Calculated properties

| Crystal | Symmetry | Case | Theory | Remark | Result |
|---|---|---|---|---|---|
| gas-phase reaction cyclo[CH2CH2CH2CH2CH2CH2] → cyclo[CH2CH2CH2CH2CHCH] + H2 | - | - | transition-state theory on ωB97M-V with Lindemann falloff | this method missed its lab check on main-group rates | lg(k/s⁻¹) at 300 °C in 100 Pa of N2 -31.3 |
| substitutional Ta_Al in the a-Al2O3-based stack between TaN(001) electrodes, O excess 4.8 nm⁻² | - | 2.4 Å from the electrode's outermost atomic layer at interface 1, bonded to 4 O, 8.0×10¹³ cm⁻² | r2SCAN meta-GGA | one site in one model; includes a wider rearrangement of the stack; only its sign was checked against measurements | ΔΦ_B,n (> 0 when the effective work function increases) 0.05 eV |
| gas-phase reaction TaMe3 → TaMe2 + Me | - | - | r²SCAN-D4//PBE0-D3(BJ) | a ground state's spin is unsure | BDE at 298 K 298.0 kJ mol⁻¹ |
| bare Si(100), with buckled dimers (p(2×2)) | - | N atom (bonded to 2 C and Hf, and to Si of the surface; one of 2 alike) of intact adsorbed HfCp(NMe2)3, coverage 0.85 per nm² | HSE06 ΔSCF on r²SCAN+rVV10 geometries | its lab check passed, but had no case like this; partly dissociated, with a bond stretched by over 18% | nitrogen 1s ionisation energy referred to the adsorbate-free surface's vacuum level after calibration against a single measured line 404.64 eV |
| In-Ga-Zn oxide (amorphous, 2:1:1 metal atomic ratio) | - | 36 In atoms, pristine structure from quench run 7 | r2SCAN meta-GGA | such values missed their lab check, which had only other elements; a learned potential made the glass | absolute indium-115 quadrupolar coupling C_Q averaged over all indium atoms 184 MHz; ¹¹⁵In QCC C_Q (mean magnitude over the 3 atoms with an oxygen coordination number of 4) 271 MHz; ¹¹⁵In QCC C_Q (mean magnitude over the 17 atoms with an oxygen coordination number of 5) 172 MHz; ¹¹⁵In QCC C_Q (mean magnitude over the 16 atoms with an oxygen coordination number of 6) 182 MHz |
| α-cristobalite SiO2(101) with 4.9 single silanols per nm² | - | band of the antisymmetric C-H stretch of CH3 bonded to O (4 modes per cell) at the reacting site after the step O-H* + SiPh(OMe)3 → O-SiPh(OMe)2* + MeOH, 1.6 nm² cell | rev-vdW-DF2 | not checked against measurements; the product may have lower forms | IR band intensity per simulation cell (electric field along the surface normal) 14 km/mol |
| In-Ga-Zn oxide (amorphous, 4:1:1 metal atomic ratio) | - | In atom (neighbours O at 2.04, 2.08, 2.09 and 2.09 Å; H at 2.21 Å; nearest metal Zn at 3.12 Å; 2.21 Å from the defect) at interstitial H (charge 0; as H on metal; nearest metals Zn at 2.0 Å, In at 2.2 Å, Zn at 2.6 Å, In at 2.8 Å and In at 3.1 Å) | r2SCAN meta-GGA | a learned potential made the glass; the structure isn't a minimum in HSE06; this form is never the stable one in HSE06 | l = 0 component of the spin population in the atom's PAW augmentation sphere -0.011 electrons; α minus β p-electron population in the atom's PAW sphere -0.003 electrons; spin-up minus spin-down d occupation in the atom's PAW sphere 0.014 electrons |
| gaseous tetraethylgermane (GeEt4) | - | C atom (bonded to 2 H, C and Ge; one of 4 alike), molecule in isolation | r²SCAN ΔSCF on r²SCAN+rVV10 geometries | - | vacuum-referenced C 1s core-level binding energy calibrated against one experimental peak 289.63 eV; E_B(C 1s) − E_B(C 1s of C bonded to 4 H in gas-phase CH4) -1.21 eV; C 1s initial-state shift vs. C bound to 4 H in CH4(g) 0.19 eV; final-state relaxation contribution to the C 1s chemical shift from carbon bonded to 4 hydrogen atoms in the free CH4 molecule -1.40 eV |
| the reaction AlH(N(CH3)2)* → AlH* + N(CH3)2* on Mo(110) | - | - | r²SCAN+rVV10//rev-vdW-DF2 | the same calculation in rev-vdW-DF2 missed its lab check; a bond is so stretched that an adsorbate may be little more than its pieces; the barrier may be far too high, as the path may not begin at the reactant's lowest pose | intrinsic activation energy of the surface step, from the adsorbed reactant 0.59 eV |
| the reaction SiHN(C(CH3)(NCH3))(CH3)* → Me-amd* + SiH* on Ru(10-11) | - | Me-amd: N,N'-dimethylacetamidinate | RPBE//rev-vdW-DF2 | - | intrinsic activation energy of the surface step, from the adsorbed reactant 0.30 eV |
| pristine am-InGaZnO4 surface | - | P atom (bonded to 3 H, and to Zn of the surface) of intact adsorbed PH3, 0.86 nm⁻² coverage | r²SCAN on r²SCAN+rVV10 geometries | one small patch, and a learned potential made the glass | P Bader charge (ground state) 1.53 e; final-state Bader charge of P, including the core-hole charge 0.28 e; core-hole-induced increase in the adsorbate's Bader electron count (overestimates CT) 0.29 |
| bare monoclinic HfO2(001) | - | ordered monolayer of the thiol C12H23F3S (R-SH → RS* + H*, R = 12,12,12-trifluorododecyl, H* on a surface anion) | r²SCAN+rVV10 on rev-vdW-DF2 geometries | not checked against measurements; a small difference, which magnifies errors; at one density or more, includes a rearrangement of the surface | ΔE_rxn per additional molecule for a coverage change from 2.53 to 3.79 nm⁻² (exothermic if negative) -2.7 eV |
| polar orthorhombic (Pca21) ZrO2 with Er on 6.25% of the cation sites and compensating vacancies on 1.56% of the O sites | - | (111) film at 0% biaxial strain, one quasi-random Zr30Er2O63 cell | DFT (PBEsol) | not checked against measurements | ⟨ε^S⟩, static relative permittivity 26.5; κ along the surface normal of the film (static, fixed strain) 26.2; tr(ε_∞)/3 5.42; ε_11^S (static, a = long axis) 22.3; ε_b at fixed strain (static) 28.3; ε_c at fixed strain (static, polar axis) 28.9 |
| bare (111)-oriented rhodium surface | - | N atom (bonded to 2 C and Hf, and to Rh of the surface; one of 3 alike) of intact adsorbed Hf(NMe2)4, 1.01 nm⁻² coverage | r²SCAN ΔSCF on r²SCAN+rVV10 geometries | not checked against measurements | work-function-corrected N 1s BE shift (adsorbate-free surface Φ added) relative to N bonded to 2 C and Hf in gas-phase TDMAHf 0.73 eV; initial-state contribution to the N 1s core-level shift relative to N bonded to 2 C and Hf in gas-phase Hf(NMe2)4, with the work function of the adsorbate-free surface added 3.10 eV; final-state (screening) part of the N 1s shift (relative to N bonded to 2 C and Hf in gaseous Hf(NMe2)4, after adding the adsorbate-free surface's work function) -2.37 eV |
| gaseous CrOF3⁻ | - | anion of: trifluorooxochromium | ωB97M-V//ωB97X-D3(BJ) | - | multiplicity of the most stable spin state 3 |
| GaF3(01-12) at its fivefold site | - | ligand transfer F* + SiCl2(CH3)2 → Cl* + SiFCl(CH3)2, which hands Cl to a top Ga atom (originally bonded to 5 F), 2.01 nm² cell | r²SCAN+rVV10 | - | Bader charge of the reacting Ga at the TS 2.17 e; Bader charge of the reacting F at the TS -0.77 e; Bader charge of the reacting Si at the TS 2.90 e; Bader charge of the reacting Cl at the TS -0.65 e |
| Y/Gd co-doped ZrO2 (6.25/6.25 cat.%, antipolar o-phase, Pbca) with 3.12% of its O sites vacant for charge balance | - | cell and ions relaxed to zero stress, single Zr28Y2Gd2O62 SQS cell | r²SCAN+rVV10 | - | mean net Bader charge of Y 2.25 e; mean net Bader charge of Zr 2.68 e; mean net Bader charge of Gd 2.22 e; mean net Bader charge of O -1.35 e |
| Ti-substituted Pca2₁ ZrO2, 12.5% of cation sites | - | (001) growth plane, 0% biaxial strain, disorder represented by a single quasi-random Zr28Ti4O64 supercell | r²SCAN+rVV10 | - | mass per unit volume 5.863 g cm⁻³; effective frequency of the polar phonons 279 cm-1 |
| excess Cu atom in non-crystalline Ga2O3 | - | charge state +2, averaged over cells | HSE06 on r²SCAN geometries | not checked against measurements; a learned potential made the glass; a lower path may be missing | E_m for migration 10 Å away from the lowest-energy site 3.28 eV |
| short-circuited metal-insulator-metal stack (metal: Al(111), insulator: wurtzite Al0.67Sc0.33N(0001)) | - | 8 cation planes thick, ordered alloy with zigzag chains of the rarer cation, fcc Al strained to fit the film, abrupt single-domain model, with 1 N added for each outermost cation at its top interface, at the bottom electrode | PBEsol on r²SCAN+rVV10 geometries | the same calculation in r2SCAN+rVV10 missed its lab check; an electrode reconstructed; a band edge is near the Fermi level in r2SCAN+rVV10, so carriers may spill into the film; includes any change in the interface's bonding | ΔΦ_B for electrons (P away from electrode − P toward electrode) -0.24 eV |
| acid hydrolysis of the Ga–P bond in the GaP cluster model Ga(OH)2(H2O)-PH2 by aqueous H3O⁺ | - | 4 more waters included explicitly, 1 mol dm⁻³ etchant, proceeds by hydrolysis | ωB97M-V/SMD//B3LYP-D4 | this method missed its lab check; includes the metal's uptake of water; the metal may hold too few waters | reactant-complex free energy at 25 °C, referenced to the free reactants -23.5 kJ mol⁻¹; Gibbs energy at 25 °C of the hydrogen-transfer transition state TS1 with respect to the infinitely separated reactants 47.0 kJ mol⁻¹; free energy of the intermediate with respect to the isolated reactants at 25 °C (bond unbroken, no new group on the metal center except water) 3.7 kJ mol⁻¹; relative free energy of the product complex (PC) at 25 °C, with the sum of the isolated reactants set to zero -20.6 kJ mol⁻¹ |
| vacancy of Cl in free-standing monolayer ZrNCl (β) | - | - | HSE06 hybrid DFT | a shallow level, mostly set by the cell's size; depends on the cell's size; such values missed their lab check | transition level ε(+/0) measured from the VBM 2.49 eV; transition level ε(+/0) measured down from the CBM 0.40 eV; (+1/0) transition level referenced to vacuum -4.94 eV |
| isolated slab with 5 metal-atom layers built from bulk non-polar Pbcn Hf0.5Zr0.5O2 in the (111) orientation | - | 4.9 x 5.7 x 5.2 Å reference cell for hkl, interleaved Hf and Zr planes, uncovered surfaces | PBEsol on r²SCAN+rVV10 geometries | not checked against measurements; it may have no barrier to the lower form; only metastable | surface formation energy (mean of both faces) 1.30 J/m2; total energy relative to the bulk m-phase (P21/c) 538.7 meV per cation; absolute vacuum-level difference between the two surfaces 0.14 eV |
| Si-substituted Pca2₁ Hf0.5Zr0.5O2, 3.12% of cation sites | - | cell and ions relaxed to zero stress, single Zr16Hf15SiO64 SQS cell | HSE06 hybrid DFT | not checked against measurements | tr(ε_∞)/3 4.53 |
| amorphous Ga-Zn oxide (Ga:Zn = 5:1) | - | H atom (neighbours Ga at 1.75 Å (which has 4 O), Ga at 2.03 Å (3 O), Ga at 2.19 Å (3 O); nearest O at 2.33 and 2.64 Å) at an O vacancy holding one H (charge 0; as H on metal; the missing O was bonded to 3 Ga; nearest metals Ga at 1.3 Å, Ga at 1.7 Å, Ga at 2.8 Å, Ga at 3.3 Å and Ga at 3.5 Å) | LAK on r²SCAN geometries | not checked against measurements; a learned potential made the glass; this form is never the stable one in HSE06 | ¹H Fermi contact hyperfine coupling 151 MHz; principal value of A(¹H) with the smallest magnitude 139 MHz; principal value of A(¹H) with the second-largest magnitude 140 MHz; strongest principal hyperfine coupling to the hydrogen-1 nucleus 173 MHz |
| monoclinic (P21/c) ZrO2 with Ga on 3.12% of the cation sites and F on 1.56% of the anion sites | - | stress-free, one quasi-random Zr31GaO63F cell | HSE06 hybrid DFT | not checked against measurements | tr(ε_∞)/3 4.47 |
| ZnSe | F-43m | Te on Se's site at the intrinsic stacking fault on (111), charge 0 | r2SCAN meta-GGA | not checked against measurements | E_seg at the site nearest the fault plane, negative for binding -0.005 eV; Δγ per 1% of sites (dilute random solution estimate) 0.1 mJ/m² |
| the gas-phase dissociation HfF4(py)⁻ → HfF3(py) + F⁻ | - | py: pyridine | ωB97M-V//ωB97X-D3(BJ) | not checked against measurements | D(0 K) 4.37 eV |
| reaction AlH3I* + Cu* → AlH2I* + CuH* on Cu(111) | - | - | RPBE//rev-vdW-DF2 | a bond is so stretched that an adsorbate may be little more than its pieces | E_TS − E_IS, with the reactants adsorbed separately as the initial state 0.22 eV |
| free pair of neutral barium and tungsten atoms | - | lowest-energy state found, with respect to the isolated atoms | scalar-relativistic CCSD(T) | not checked against measurements | interatomic potential at 0.4 Å 8697.4 eV; interatomic potential at 0.8 Å 814.7 eV; interatomic potential at 0.9 Å 505.0 eV; interatomic potential at 1 Å 321.2 eV; interatomic potential at 1.1 Å 207.0 eV |
| gas-phase reaction Hf(CH3)2Cp2 + SiH(OSiH3)3 → HfH(CH3)2Cp + Si(OSiH3)3(cyclo[CHCHCHCHCH]) | - | second reactant: a molecular model of a hydride; surface modeled: silica | PBE0-D3(BJ)//ωB97X-D3(BJ) | not checked against measurements; the saddle lies below the separated products; another of the model's groups binds in the highest saddle, which may lie too low | enthalpy barrier at 298 K with respect to the free reactants on the singlet potential energy surface 151.5 kJ mol⁻¹ |
| tetragonal GeO2 | - | substitutional N impurity at the O site (NO), net charge -1 per defect, number density 1 x 10^20/cm^3, scattering by free charge carriers excluded | r²SCAN + T-matrix and Boltzmann transport | this method missed its lab check on dopants that give free carriers; the defect's scattering is probably a little low | in-plane (⊥ c) lattice thermal conductivity at 300 K 42.8 W/(m K); lattice thermal conductivity along the c axis at 300 K 68.4 W/(m K) |